First-principles data

crystal; symmetry; system; functional; density of states within about 0.4 eV of the Fermi energy [states/eV per atom]
Cu₂Pd₅; C2/m, No. 12; -; BEEF-vdW; 1.201
ScTiIr; P31m, No. 157; neutral missing scandium atom (V_Sc), 27 atoms per supercell; MVS; 0.948